DFT results

native copper oxide, modeled as Cu2O(100) with 5.6 bridging OH groups per nm², versus amorphous SiO2 with 4.1 OH groups per nm², initial uptake of (cyclopentadienyl)trimethoxohafnium with no inhibitor, partial pressure of the precursor: 10 Pa
functional: transition-state theory on optB88-vdW//r²SCAN+rVV10 (no better than guessing on published processes)
remark: r2SCAN+rVV10 missed its lab check on sticking probabilities; first steps on ideal surfaces, not a film's selectivity; one patch of a glass that a learned potential made; the slab has a lower form; this approach missed its lab check on selectivity
orders of magnitude in uptake-rate ratio, oxidized Cu over SiO2, at 150 °C: 0.0
orders of magnitude in uptake-rate ratio, oxidized Cu over SiO2, at 250 °C: 0.0
orders of magnitude in uptake-rate ratio, oxidized Cu over SiO2, at 350 °C: -0.2